According to r2SCAN+rVV10, a Cl atom (in Cl3Hf; bonded to Hf, and to Zn of the surface; one of 2 alike) of the adsorbed product of the step O-H* + HfCl4 → O-HfCl3* + HCl on hydroxylated wurtzite ZnO(0001), with 5.6 bridging OH per nm² (coverage 0.92 per nm²) (remark: the slab has an unscreened polarization field; the product may have lower forms) has a length of the Cl–Hf bond of 2.61 Å, a chlorine–zinc bond distance to the surface of 2.36 Å and a perpendicular height above the outermost heavy atom of the adsorbate-free substrate of 1.1 Å. At the r2SCAN+rVV10 level, the reaction O-[C4H12NSi]* + MoF6 → O-MoF5* + [C4H12NSi]F at a full inhibitor layer of bis(dimethylamino)dimethylsilane (bound by SiMe2(NMe2)2 + H* → SiC4H12N* + C2H7N; 1.8 per nm²) on amorphous Al2O3 surface with an OH density of 7.2 nm⁻² (1.11 nm² cell) (remark: not checked against measurements; one patch of a glass that a learned potential made; the slab has a lower form) shows a ΔE, separated reactants → adsorbed products of -1.32 eV and an overall energy change of reaction from isolated reactants to isolated products of -0.62 eV. According to ωB97M-V/C-PCM//B3LYP-D4, the aqueous oxidation of the Si-Si bond of Si(OH)F-Si on an edge of a ten-atom cage cut from silicon and capped with H, as on a (100) face (a cluster model of silicon) by HO2⁻ (3 further explicit waters, etchant at 1 mol/L, multistep oxidation) (remark: this method missed its lab check; no saddle was found, so a constrained structure stands in for it) has a relative Gibbs energy of TS1 (Si-O formation, 25 °C, separated reactants taken as zero) of 12.5 kJ/mol. According to transition-state theory on optB88-vdW//r2SCAN+rVV10, the reaction [C4H9S]* + Ru(tmm)(CO)3 → [C4H9S]Ru(tmm)(CO)2* + CO (Ru(tmm)(CO)3 = tricarbonyl(trimethylenemethane)ruthenium) at a full inhibitor layer of butanethiol (bound by BuSH + OH* → C4H9S* + H2O; 3.0 per nm²) on hydroxylated monoclinic ZrO2(-111), with 4.5 bridging OH per nm² (1.33 nm² cell, gas at 10 Pa) (remark: not checked against measurements; an unconfirmed saddle; with estimated vibrations) has a base-10 logarithm of the per-site net rate in s⁻¹ at 150 °C, assuming no competing reactions of -9.9, a base-10 logarithm of the per-site net rate in s⁻¹ at 250 °C, assuming no competing reactions of -8.1 and a base-10 logarithm of the per-site net rate in s⁻¹ at 350 °C, assuming no competing reactions of -6.9. According to rev-vdW-DF2, SiH3F on the Si-terminated C49-TiSi2(021) surface (a < c < b) has a ΔZPVE on adsorption of 0.02 eV, a Bader net charge Q_ads of -0.14 e, a work function change upon adsorption at one adsorbate per 1.36 nm² of 0.17 eV and an upper end of the adsorbate's harmonic vibrational spectrum of 2203 cm-1. At the rev-vdW-DF2 level, the transition state for diffusion of N into the Mo(111) surface (1.9 N atoms/nm², between its most stable site up to 2.15 Å deep and that 2.15 to 4.3 Å deep) shows a largest shift in a host atom's position of 0.32 Å and a host-lattice distortion energy E_dist of 1.30 eV. According to ωB97X-D3(BJ), gaseous ZnEt(iPr)⁺ (doublet, cation of: ethyl(isopropyl)zinc) has a zero-point vibrational energy of 4.246 eV. According to PBE0-D3(BJ)//ωB97X-D3(BJ), gaseous TiHF2⁻ (triplet, anion of: difluorohydridotitanium) (remark: the singlet is spin-contaminated, so the true gap may differ much) has a S–T gap E_singlet − E_triplet (without ZPVE) of 0.20 eV. According to LAK on r2SCAN geometries, a Ga atom (bonded to 4 O; 1.70 Å from the defect) at an O vacancy (charge 0; the missing O was bonded to 2 Ga and 1 Zn; nearest metals Ga at 1.6 Å, Zn at 1.6 Å, Ga at 1.7 Å, Zn at 3.1 Å and In at 3.3 Å) in glassy InGaZnO4 (remark: such values missed their lab check; a learned potential made the glass; the sign means little, as η is near 1) has a ⁷¹Ga C_Q of 17.6 MHz. According to optB88-vdW//r2SCAN+rVV10, bis(ethylbenzene)molybdenum adsorbed on a full inhibitor layer of pyridine (bound by pyridine → C5H4N* + ½ H2; 4.5 per nm²) on clean TiN(100) (1.78 nm² cell) (remark: not checked against measurements; a structure isn't fully relaxed; its electronic state is in doubt) has a molecular adsorption energy (negative if bound) of -0.88 eV. At the r2SCAN+rVV10 on rescaled PBEsol geometries level, a foreign Cd atom on the (111) crystal face of nickel (Fm-3m) (unreconstructed, with the B step (close-packed, with a triangular microfacet), on the vicinal (332) surface with terraces 11.3 Å wide, one Cd per 7.3 Å of step, relative to Cd in place of a top-layer Ni atom in the terrace's middle) (remark: not checked against measurements) shows a substitutional site energy at a step-edge Ni position of -0.40 eV, a site energy for substitution of a top-layer Ni atom at the foot of the step of 1.06 eV, a site energy as a step-attached adatom (extra Ni atom referenced to the bulk) of -0.30 eV and a terrace adatom site energy E_site (bulk reference for the extra host Ni atom) of 0.15 eV. At the GGA-PBEsol level, the band of the antisymmetric deformation of CH3 bonded to C (mixed with the scissor of CH2 bonded to C and N; antisymmetric deformation of CH3 bonded to N; 7 modes per cell) at the reacting site after the step N-H* + Hf(NEtMe)4 → N-Hf(NEtMe)3* + HNEtMe on α-cristobalite SiO2(101) surface with 4.9 NH2/nm² (1.6 nm² cell) (remark: such values missed their lab check in r2SCAN+rVV10; one of several forms of this termination; the product may have lower forms) shows an intensity-weighted mean harmonic frequency of 1412 cm-1. At the r²SCAN level, interstitial O in amorphous In-Zn oxide (In:Zn = 1:5) (charge -1, with O bonded to Zn at 1.92 Å, Zn at 1.92 Å, In at 2.10 Å, Zn at 2.41 Å) (remark: a learned potential made the glass) shows an AIM charge q(O) of that atom of -1.28 e. At the LC-ωPBE-D3(BJ)/SMD//B3LYP-D4 level, the formation of CH3(NH2) and Si(OH)4 from Si(OH)3(CH2NH2) and H2O in aqueous solution (undissociated molecules at 1 mol/L in pure water, no explicit solvent) (remark: checked against only a few measurements) shows a free-energy change ΔG from reactants to products at 25 °C of -113.5 kJ/mol. At the HSE level, interstitial H near the interface of nitrided SiO2 on 4H-SiC(11-20) (1.5 Å into the amorphous SiO2 from interface 2, bonded to 1 N at charge +1, bonded to 1 Si at charge -1) (remark: one site in one model) shows a net spin magnetic moment in charge state -1 of 0.00 Bohr magnetons, a shortest interatomic distance from the H atom to a bonded neighbour, Si, charge state -1 of 1.434 Å and an IAO charge on the hydrogen atom (q = -1) of -0.22 e. At the HSE06 on r2SCAN geometries level, an In atom (neighbours O at 2.11, 2.12, 2.14, 2.17 and 2.18 Å; nearest metal Zn at 3.13 Å; 3.02 Å from the defect) at interstitial H (charge +1; as a hydroxyl; nearest metals In at 2.5 Å, In at 2.7 Å, In at 2.7 Å, In at 2.7 Å and Zn at 2.7 Å) in amorphous In-Ga-Zn oxide (In:Ga:Zn = 2:2:1) (remark: such values missed their lab check, which had only other elements; a learned potential made the glass; includes a lasting rearrangement of the glass) shows a C_Q(¹¹⁵In) of 270 MHz and an EFG asymmetry parameter η of 0.58. According to LAK on r2SCAN geometries, a Zn atom (bonded to 4 O; 3.77 Å from the defect) at interstitial H (charge -1; as H on metal; nearest metals Zn at 1.7 Å, In at 1.9 Å, Zn at 3.2 Å, Ga at 3.3 Å and Ga at 3.3 Å) in amorphous oxide with a metal composition of In:Ga:Zn = 1:1:2 (remark: such values missed their lab check; a learned potential made the glass; usually not the lowest form at this charge) has a ⁶⁷Zn quadrupolar coupling constant C_Q of -24.0 MHz. According to HSE, nitrogen incorporated in place of oxygen in an amorphous In-Ga-O network (In-to-Ga ratio of 3 to 1) (at an O site originally bonded to In at 2.13 Å, In at 2.21 Å, In at 2.31 Å, In at 2.64 Å) (remark: a learned potential made the glass; not checked against measurements, and a related check on crystals missed; a single hole may be bound too weakly; one site in one model) has an effective correlation energy U_eff of 0.56 eV. At the RPBE ΔSCF on r2SCAN+rVV10 geometries level, a surface Ru atom (bonded to 9 Ru, and to O of the adsorbate; 1.2 Å below the adsorbate-free surface's top heavy atom) beside the adsorbed product of the step MoO2Cl2 → MoO2Cl* + Cl* on Ru(0001)-(2×2) with 0.25 ML of O in hcp sites (coverage 0.99 per nm²) (remark: its lab check passed, but had no case like this; the product may have lower forms) shows a binding energy of the Ru 3d5/2 photoemission line (zero at the Fermi level, calibrated using one measured line) of 279.95 eV and a Ru 3d5/2 BE shift from the substrate signal of -0.05 eV. According to LAK, oxygen vacancy in TiN(001)/amorphous ZrO2/TiN(001) capacitor stack with 5.2 nm⁻² of additional oxygen (3.9 Å from the electrode's outer plane at interface 2, in the amorphous ZrO2, at a site bonded to 3 Zr, 8.6×10¹³ per cm²) (remark: one site in one model; the defect moves or rebonds away from this site; includes another atom's leaving its site; includes a wider rearrangement of the stack; not checked against measurements) has a defect formation energy for electrons exchanged with the electrode Fermi level, with respect to O2 molecules of 3.45 eV, an E_scav of this O onto an interior N site of the electrode, that N pushed towards or into the interface (negative = favourable) of 3.49 eV, an energy cost of moving oxygen from this site into an existing nitrogen vacancy in the electrode (negative when favourable) of -1.17 eV and a segregation energy of this site's O to the nearer interface (negative = segregation favored) of 1.70 eV. According to r2SCAN+rVV10//rev-vdW-DF2, the reaction SiH3F* → SiH3* + F* on Si-terminated PtSi(011) (axes b < a < c) (remark: the same calculation in rev-vdW-DF2 missed its lab check) has an intrinsic activation energy of the surface step, from the adsorbed reactant of 0.49 eV and an ETS relative to the gas-phase reactant of 0.21 eV. According to scalar-relativistic CCSD(T), an isolated pair of neutral Y and I atoms (lowest electronic state found, classical scattering by the repulsive part of the potential, by centre-of-mass energy) (remark: not checked against measurements; less sure, as one determinant describes the pair poorly) has a diffusion cross-section Q⁽¹⁾ at E = 100 eV of 5.93 Å², a diffusion cross-section Q⁽¹⁾ at E = 300 eV of 3.58 Å², a diffusion cross-section Q⁽¹⁾ at E = 1000 eV of 1.91 Å² and a diffusion cross-section Q⁽¹⁾ at E = 3000 eV of 1.01 Å². At the ωB97M-V//r2SCAN+rVV10 level, the reaction Ni* + Cl* + CH3OH(g) → Ni(OCH3)* + HCl(g) at a top Ni atom (originally bonded to 5 Cl) on NiCl2 surface with (10-14) orientation (1.44 nm² cell) (remark: not checked against measurements) shows a reaction energy of the ligand's uptake of 0.29 eV. According to PBEsol on HSE06 geometries, a vacancy of Si next to interstitial O in β-Si3N4 (P63/m) (charge -3, spin 1/2, about Cs symmetry, nucleus: N with 1 O at 1.33 Å and 2 Si at 1.75 Å, 1.33 Å from the atom with the most spin) has a ¹⁴N isotropic hyperfine coupling constant of 17.3 MHz, a dipolar hyperfine coupling T of ¹⁴N (A∥ = A_iso + 2T) of 13.4 MHz, a CQ(¹⁴N) of 3.77 MHz and a spin-up minus spin-down electron count in the atom's Voronoi cell of 0.264 electrons. At the r²SCAN level, an O atom (bonded to 4 Zn; 3.71 Å from the defect) at an O vacancy holding one H (charge -1; as H on metal; the missing O was bonded to 3 In and 1 Zn; nearest metals In at 1.7 Å, In at 2.3 Å, In at 2.5 Å, In at 2.5 Å and Zn at 3.5 Å) in amorphous InZnO_x (In/Zn = 1/1) (remark: not checked against measurements; a learned potential made the glass; it may ionize in a larger cell; metals trap two of the electrons, and in HSE06 such forms are almost never as stable as charge +1; without the cell's charged background, about 0.2 eV higher per unit of positive charge; with the core hole its sign may differ) shows an initial-state ΔBE(O 1s) vs. the O mean in the defect-free film of -0.61 eV and an initial-state oxygen 1s core-electron binding energy minus that of the same atom without the defect of -0.36 eV. At the r2SCAN on PBEsol geometries level, randomly placed interstitial C atoms in NiSi2 (Fm-3m) (12.1 per 100 lattice sites) (remark: the lattice partly rebuilt itself on relaxing; a cell changed shape, which a film might not allow) shows an approx. Ni share of PDOS(EF) of 64 %, an approx. Si share of PDOS(EF) of 29 % and an approx. C share of PDOS(EF) of 6 %. At the r²SCAN level, an O atom (bonded to 1 In and 3 Zn; 2.41 Å from the defect) at interstitial H (charge +1; as a hydroxyl; nearest metals Zn at 2.2 Å, Zn at 2.3 Å, Zn at 2.4 Å, In at 2.8 Å and In at 2.9 Å) in amorphous oxide with a metal composition of In:Ga:Zn = 5:1:6 (remark: not checked against measurements; a learned potential made the glass; without the cell's charged background, about 0.2 eV higher per unit of positive charge; with the core hole its sign may differ) shows an initial-state ΔBE(O 1s) vs. the O mean in the defect-free film of -0.10 eV and an initial-state oxygen 1s core-electron binding energy minus that of the same atom without the defect of 0.33 eV. According to r2SCAN+rVV10, Ru(acac)3 adsorbed on W(110), with half a layer of O in threefold hollows (2×1) (coverage 0.59 per nm², intact) (remark: not checked against measurements; partly dissociated, with a bond stretched by over 18%) has an adsorption energy, defined as E(adsorbate/surface) − E(surface) − E(free adsorbate) of -2.39 eV. According to HSE06 (partly with r2SCAN force constants) + T-matrix and Boltzmann transport, interstitial Fe in C (Fd-3m) (charge -2, no free-carrier scattering) (remark: the same calculation in r2SCAN missed its lab check on dopants that give free carriers; from a small supercell, whose images affect the defect strongly) has a defect concentration giving ΔκL/κL,0 = −10% at 300 K of 7.9e+17 cm⁻³ and a defect concentration giving ΔκL/κL,0 = −50% at 300 K of 1.1e+19 cm⁻³. At the scalar-relativistic ωB97M-V level, an isolated neutral In–W atom pair (lowest electronic state found, relative to the separate atoms) (remark: not checked against measurements; lacks spin-orbit coupling, which matters here) shows an interaction potential at an internuclear distance of 1.8 Å of 9.818 eV, an interaction potential at an internuclear distance of 2 Å of 3.719 eV, an interaction potential at an internuclear distance of 2.2 Å of 0.496 eV, an interaction potential at an internuclear distance of 2.4 Å of -1.056 eV and an interaction potential at an internuclear distance of 2.6 Å of -1.678 eV. At the optB88-vdW//rev-vdW-DF2 level, the cleavage of surface-bound SiN into adsorbed N and Si atoms on the Al-terminated (110) facet of γ-TiAl (remark: not checked against measurements) shows a reaction energy at infinite separation of the adsorbed species of -0.09 eV. At the HSE level, B on the N site in zincblende boron nitride (in its lowest form at each charge) (remark: the spin is unsure; not checked against measurements) shows a lowest principal elastic dipole moment at charge 0 (positive sign: defect expands the lattice) of 8.4 eV, an intermediate principal elastic dipole component, charge 0 (sign convention: positive = expansive) of 9.3 eV and a largest principal value of the elastic dipole tensor in charge state 0 (positive for lattice expansion) of 16.3 eV.